Q: What does PBEsol ΔSCF on r²SCAN+rVV10 geometries give for an F atom (bonded to Si, and to Hf of the surface) of intact adsorbed SiMe3F on monoclinic HfO2(-111) hydroxylated to 2.3 bridged and 2.3 terminal OH groups/nm² (coverage 0.76 per nm²) (remark: its lab check passed, but had no case like this; at best metastable, as a reacted form is lower)?
A: The F 1s core-level binding energy (CLBE, from the surface's pre-adsorption vacuum level, aligned to one measured peak) is 692.10 eV.